DFT results

Ca2ZrO4(111) slab [Pbam] / band alignment (HSE06, as a correction to r²SCAN) / E_CBM − E_CBM(GaN) at the HSE06 level 2.69 eV / HSE06 valence band offset (hole barrier) from GaN -0.38 eV / lower of the electron and hole barriers from GaN (HSE06, most stable facet) -0.38 eV